Calculated properties

* clean GaN(10-10), band of the Ga-O stretch of OH bonded to Ga (one mode per cell) at the reacting site after the step H2O(g) → OH* + H* (at two bonded surface atoms (bare Ga and bare N)), 1.3 nm² cell: rev-vdW-DF2 (remark: the product may have lower forms) mean bond distance of the stretching bonds 1.816 angstrom
* freestanding (210)-oriented film of rocksalt MgO (Fm-3m, 16 cation layers thick), 2×1 cell, with 4 H2O taken up on each face per 39 Å² cell: r2SCAN+rVV10 (remark: not checked against measurements) effective coordination number in cation layer 1 from the surface, averaged over both faces 5.9, effective coordination number in cation layer 2 from the surface, averaged over both faces 5.9, effective coordination number in cation layer 3 from the surface, averaged over both faces 6.0, effective coordination number in cation layer 4 from the surface, averaged over both faces 6.0, effective coordination number in cation layer 5 from the surface, averaged over both faces 6.0, effective coordination number in cation layer 6 from the surface, averaged over both faces 6.0
* (10-16) twin grain boundary in WC-structure TaN: RPBE (remark: not checked against measurements) specific grain boundary energy 2.356 J/m^2
* amorphous Al2O3 capped with amorphous HfO2, O atom (bonded to 2 Al at 1.73 to 2.11 Å and 1 Hf at 2.00 Å; 3.4 Å from the defect's centre; 0.5 Å into the amorphous Al2O3 from the interface) at interstitial H (charge +1; 1.9 Å into the amorphous Al2O3 from the interface) in a stack: r2SCAN ΔSCF on HSE06 geometries (remark: atoms' shifts narrowly missed their lab check; one small model of the interface) O 1s core-level shift relative to the same atom in the defect-free structure 0.18 eV
* bare C54-TiSi2(001), reaction [C4H7O]* + Hf(NMe2)4 → NMe2* + [C4H7O]Hf(NMe2)3* (Hf(NMe2)4 = tetrakis(dimethylamido)hafnium) at a full inhibitor layer of butanal (bound by butanal → C4H7O* + H*; 3.8 per nm²), less one molecule per cell,, 1.57 nm² cell, gas at 10 Pa: transition-state theory on optB88-vdW//r2SCAN+rVV10 (remark: not checked against measurements; an unconfirmed saddle; the slab has a lower form; with estimated vibrations) log10 of the rate constant from the adsorbed state in s⁻¹ at 250 °C -3.8
* the gas-phase dissociative electron attachment e⁻ + NbOCl2 → NbOCl + Cl⁻: ωB97M-V//ωB97X-D3(BJ) (remark: not checked against measurements) thermodynamic threshold energy at 0 K 1.23 eV
* amorphous InGaZnO4 of low density (4.75 g/cm³), In atom (bonded to 4 O; 3.99 Å from the defect) at interstitial H (charge -1; as H on metal; nearest metals Zn at 1.7 Å, In at 2.1 Å, Zn at 2.9 Å, In at 2.9 Å and Ga at 3.3 Å): HSE06 on r2SCAN geometries (remark: such values missed their lab check, which had only other elements; a learned potential made the glass; usually not the lowest form at this charge; the sign means little, as η is near 1) C_Q(¹¹⁵In) 142 MHz
* Ir(111)-(2×2)-O (θ = 1/4, fcc sites), C atom (bonded to 3 C and Ru; one of 2 alike) of intact adsorbed Ru(EtCp)2, coverage 0.98 per nm²: r2SCAN ΔSCF on r2SCAN+rVV10 geometries (remark: its lab check passed, but had no case like this; partly dissociated, with a bond stretched by over 18%; the hole is probably overscreened in this small cell) binding energy E_b of the carbon 1s level with respect to the Fermi energy after calibration to one experimental line 284.96 eV